Calculated properties

orthorhombic TaNbGe (001) [Pnma, no. 62], 8.4 Å film / HSE / work function 4.30 eV
orthorhombic LiCe2O3H (100) [Immm, no. 71], 3.4 Å film / PBEsol+SOC / work function 2.08 eV